| Formula | System | Method | Remark | Core-level Ru 3d5/2 binding energy (from the Fermi level, calibrated to one measured line) [eV] | Core-level Ru 3d5/2 binding-energy shift (relative to the substrate's own line) [eV] |
|---|---|---|---|---|---|
| bare Ru(0001) surface | surface Ru atom (bonded to H and 9 Ru; level with the adsorbate-free surface's top heavy atom; one of 4 alike) beside reacted Si2H6 (split into H2Si2 (on Ru) and 4 × H (on Ru)), adsorbed at an areal density of 0.99/nm² | RPBE ΔSCF on r²SCAN+rVV10 geometries | its lab check passed, but had no case like this; other products may be lower | 279.69 | -0.30 |